Computed values

| formula | symmetry | theory | magnetic moment [μB per atom] |
|---|---|---|---|
| Ni$_{7}$InAs$_{2}$ | I4/mmm | r²SCAN | 0.00 |